* interface of CaSn0.5Ti0.5O3 with K0.5Ag0.5Ta0.5Nb0.5O3 on LSAT(001): a dielectric-dependent hybrid + SOC (remark: this method failed a lab check: barrier for electrons) ΔEc (K0.5Ag0.5Ta0.5Nb0.5O3 relative to CaSn0.5Ti0.5O3) -1.584 eV
* hexagonal SrCuAs(10-12) covered by hexagonal MnSb(10-10): r²SCAN+rVV10 shortest film–substrate distance 2.59 angstrom, interfacial dipole energy 1.40 eV
* orthorhombic GeSe(001) covered by rock-salt NdS(100): r²SCAN+rVV10 shortest film–substrate distance 2.90 angstrom, interfacial dipole energy -1.82 eV
* cubic Cu3NbS4(110)/tetragonal CuBSe2(101): r²SCAN+rVV10 with HSE06 band edges ΔEv (Cu3NbS4 relative to CuBSe2) -0.91 eV, ΔEc (Cu3NbS4 relative to CuBSe2) -0.68 eV
* TeO2 on HfS3: r²SCAN+rVV10 adhesion energy 15.75 meV/Å^2, interfacial distance 3.114 angstrom, interface dipole potential step 0.019 eV
* La in place of Si at the interface of SiO2 on 4H-SiC(0001), 1.74×10¹⁴ per cm²: DFT-r2SCAN (remark: includes band bending; an idealized interface; this method failed its lab check) electron potential energy step due to the dopant, SiO2 side minus SiC side -1.14 eV
* antiperovskite Sr3BiN(110) covered by orthorhombic BaMgF4(010): r²SCAN+rVV10 interface separation energy 0.70 J/m2, shortest film–substrate distance 2.40 angstrom, interfacial dipole energy 0.46 eV
* Im-3m Nb(100) on Pcca BiGaO3(001): r²SCAN+rVV10 with HSE06 band edges (remark: this method failed a lab check: a barrier's change between two metals on one substrate) Schottky barrier Φn 0.45 eV, Schottky barrier Φp 2.49 eV
* 1L-Mo0.25W0.75Te2/1L-HfSSe: HSE06 with r²SCAN's spin-orbit shift (remark: unreliable, as it has next to no gap) theoretical Eg(HfSSe) 1.411 eV, theoretical Eg(Mo0.25W0.75Te2) 1.223 eV
* rhombohedral RbNdO2(10-14)/TiO2(110) (P4_2/mnm): r²SCAN+rVV10 with HSE06 band edges (remark: 4f levels left out) ΔEv (RbNdO2 relative to TiO2) 0.27 eV, ΔEc (RbNdO2 relative to TiO2) 1.68 eV
* orthorhombic CaMnO3(001) covered by orthorhombic Y3GaO6(110): r²SCAN+rVV10 interface separation energy 2.33 J/m2, shortest film–substrate distance 1.97 angstrom, interfacial dipole energy -1.24 eV
* interface of Ge with AlAs0.625P0.375 on GaAs0.9375P0.0625(110): HSE06 + SOC (remark: this method failed a lab check: barrier for electrons) ΔEc (AlAs0.625P0.375 relative to Ge) -0.111 eV
* P63/mmc Zr2InN(0001) on Fd-3m Si(111): r²SCAN+rVV10 with HSE06 band edges (remark: this method failed a lab check: a barrier's change between two metals on one substrate) Schottky barrier Φn 0.35 eV, Schottky barrier Φp 0.76 eV
* Ag(001) on TaC(001) (rock salt structure): r²SCAN+rVV10 work of interfacial separation per unit area 1.68 J/m2, work of adhesion Wad (at most 2γ_metal) 1.68 J/m2, Young's contact angle 73 degrees, film–substrate separation 2.46 angstrom
* interface of In0.9375Al0.0625As0.5625P0.4375 with InAs0.1875P0.8125 on InP(110): HSE06 + SOC ΔEc (InAs0.1875P0.8125 relative to In0.9375Al0.0625As0.5625P0.4375) 0.064 eV, ΔEv (In0.9375Al0.0625As0.5625P0.4375 relative to InAs0.1875P0.8125) 0.197 eV, theoretical Eg(In0.9375Al0.0625As0.5625P0.4375) 0.919 eV, theoretical Eg(InAs0.1875P0.8125) 1.180 eV
* 1L-HfS2/1L-MoTe2: r²SCAN+rVV10 with HSE06 band edges ΔEc (HfS2 relative to MoTe2) -1.045 eV
* interface of BaZrO3 with BaSnO3 on BaSnO3(001): a dielectric-dependent hybrid + SOC (remark: this method failed a lab check: barrier for electrons) ΔEc (BaSnO3 relative to BaZrO3) -2.344 eV
* VNi2/GaN(0001) contact: DFT-r2SCAN interfacial energy 1.77 J/m2
* Ag/AlGaN2(10-10) contact: DFT-r2SCAN interfacial energy 2.15 J/m2
* monoclinic SrBi2O4(100)/monoclinic AlNbO4(110): r²SCAN+rVV10 with HSE06 band edges ΔEv (SrBi2O4 relative to AlNbO4) 0.54 eV, ΔEc (SrBi2O4 relative to AlNbO4) -1.04 eV
* Mg(0001) on TaN-ended Ta2N(−12−11) (ε-Fe2N structure): r²SCAN+rVV10 work of interfacial separation per unit area 2.49 J/m2, work of adhesion Wad (at most 2γ_metal) 1.33 J/m2, Young's contact angle 0 degrees, film–substrate separation 2.21 angstrom
* cubic CdS(110) covered by cubic AuZn(100): r²SCAN+rVV10 (remark: this method failed a lab check: work of separation) interface separation energy 1.02 J/m2
* tetragonal CoGa3(001) covered by fcc Pd(100): r²SCAN+rVV10 interface separation energy 4.56 J/m2, shortest film–substrate distance 2.43 angstrom, Φ(Pd) − Φ(CoGa3) 1.03 eV
* TaNi3/InGaP2(110) contact: r²SCAN with HSE06 band edges (remark: this method failed its lab check) Schottky barrier Φn 0.82 eV, Schottky barrier Φp 0.91 eV